Formula & Symmetry & System & Method & Wavenumber of the lowest-lying optical phonon at the Brillouin zone centre (negative if imaginary) [cm^-1] \\
\hline
ZrNCl (zirconium nitride chloride) & - & sheet, uniaxial strain ε$_{yy}$ = +1.5%, y in-plane and ⊥ shortest lattice vector & r²SCAN & 120.6 \\
CoCeO$_3$ & R$\bar{3}$c & - & PET-OMat-S (machine-learned potential) & -59.86 \\
SiO2 & Fd-3m & +1.2% uniaxial strain along [111] & PET-OMAD-S+D3(BJ) (machine-learned potential) & -99.63 \\
HfSiC$_2$ & P3m1 & - & MACE-MPA-0 (machine-learned potential) & -206.4 \\